{"compound": "monoclinic C4H3BrN2", "space_group": "P21/c, #14", "system": "at 3 GPa", "method": "DFT (LDA)", "hole mass (harmonic mean over directions) [m_e]": 1.331}
{"compound": "monoclinic In2 S3", "space_group": "Cm, #8", "method": "GLLB-SC", "remark": "doubtful", "hole mass (harmonic mean over directions) [m_e]": 1.581}
{"compound": "CdBe3Se2Te2", "space_group": "R3m", "method": "r²SCAN+rVV10", "hole mass (harmonic mean over directions) [m_e]": 0.322}
{"compound": "MgCd2Zn3S6", "space_group": "P3m1", "method": "GLLB-SC", "hole mass (harmonic mean over directions) [m_e]": 0.658}